According to SevenNet-l3i5 (machine-learned potential), the (110) Hf₃Mn₂Pd surface (space group P4/mmm) (film thickness 9.0 Å) has a surface energy of 1.5 J/m².
According to MACE-MPA-0 (machine-learned potential), the (110) Au₅CuBi₄ surface (space group I4) (film thickness 18.2 Å) has a surface energy of 0.3 J/m².
At the r2SCAN+D4+SOC level, the (100) In₃P₂As surface (space group Pmn2₁) (film thickness 8.4 Å) (remark: doubtful: it includes the strain energy of another functional's geometry) shows a surface energy of 0.7 J/m².
At the HISS level, the (112̄0) Ag₆Cu surface (space group R3̄m) (film thickness 4.3 Å) (remark: doubtful: it includes the strain energy of another functional's geometry) shows a surface energy of 1.0 J/m².
At the PET-OMAD-S (machine-learned potential) level, the (110) W₂MoGe₃Si₃ surface (space group I4mm) (film thickness 6.9 Å) shows a surface energy of 1.9 J/m².
At the rev-vdW-DF2 level, the (100) FrTl₂Cl₃ surface (space group I4/mmm) (film thickness 9.4 Å) (remark: doubtful: it includes the strain energy of another functional's geometry) shows a surface energy of 0.2 J/m².
According to PET-OMAD-S (machine-learned potential), the (110) surface of Mg2GeSiN4 (space group Pmn21) (8.4 Å film) has a surface energy of 1.6 J/m².
At the r2SCAN+SOC level, the (010) surface of Sn6AsTe3S2 (space group C2/m) (19.1 Å film) (remark: doubtful: it includes the strain energy of another functional's geometry) shows a surface energy of 0.2 J/m².
At the HSE level, the (112̄0) Ti₂TaMo₃ surface (space group P3m1) (film thickness 4.5 Å) (remark: doubtful: it includes the strain energy of another functional's geometry) shows a surface energy of 2.7 J/m².
According to HSE, the (112̄0) LaYNi₄Sn₂ surface (space group P6̄m2) (film thickness 10.9 Å) (remark: doubtful: it includes the strain energy of another functional's geometry) has a surface energy of 1.4 J/m².
According to GGA-PBEsol, the (10-10) surface of SrSn2Se3 (space group P-3m1) (3.7 Å film) has a surface energy of 0.5 J/m².
According to DFT-LDA, the (112̄0) La₃Bi₂Te surface (space group P3̄m1) (film thickness 6.9 Å) (remark: doubtful: it includes the strain energy of another functional's geometry) has a surface energy of 1.0 J/m².
At the DFT-LDA level, the (110) ordered LaSe₀.₈S₀.₂ surface (space group I4/mmm) (film thickness 9.0 Å) (remark: doubtful: it includes the strain energy of another functional's geometry) shows a surface energy of 0.7 J/m².
According to HSE, the (010) ordered CdS₀.₄Se₀.₂Te₀.₄ surface (space group Cm) (film thickness 4.3 Å) has a surface energy of 0.2 J/m².
At the HSE level, the (112̄0) Zr₃NbGa₂C₂ surface (space group P3m1) (film thickness 4.9 Å) (remark: doubtful: it includes the strain energy of another functional's geometry) shows a surface energy of 2.2 J/m².
At the HSE level, the (001) AuInTe₂ surface (space group I4̄2m) (film thickness 20.7 Å) shows a surface energy of 0.0 J/m².
According to optB88-vdW, the (100) surface of GaAl2N3 (space group C2/m) (18.5 Å film) (remark: doubtful: it includes the strain energy of another functional's geometry) has a surface energy of 1.2 J/m².
At the r2SCAN+SOC level, the (001) tellurium surface (space group Pm3̄m) (film thickness 9.7 Å) (remark: doubtful: it includes the strain energy of another functional's geometry) shows a surface energy of 0.2 J/m².
At the HSE level, the (112̄0) SrCaRhGa surface (space group R3m) (film thickness 6.4 Å) (remark: doubtful: it includes the strain energy of another functional's geometry) shows a surface energy of 0.7 J/m².
According to HSE, the (101̄0) HfPdIn surface (space group P6̄2m) (film thickness 19.7 Å) (remark: doubtful: it includes the strain energy of another functional's geometry) has a surface energy of 1.8 J/m².
According to r²SCAN, the (110) FePt₄Zn surface (space group P4/mmm) (film thickness 3.9 Å) (remark: doubtful: it includes the strain energy of another functional's geometry) has a surface energy of 2.1 J/m².
According to r2SCAN+SOC, the (010) ordered Hf₀.₂₅Ti₁.₇₅N surface (space group Imm2) (film thickness 10.4 Å) (remark: doubtful: it includes the strain energy of another functional's geometry) has a surface energy of 2.5 J/m².
According to PET-MAD-S 1.6 (machine-learned potential), the (010) Sr₂ZnNAs surface (space group P2₁/m) (film thickness 6.0 Å) has a surface energy of 1.0 J/m².
According to HSE, the (101̄0) La₃Rh₂NiSn₃ surface (space group P6̄2m) (film thickness 6.5 Å) (remark: doubtful: it includes the strain energy of another functional's geometry) has a surface energy of 1.1 J/m².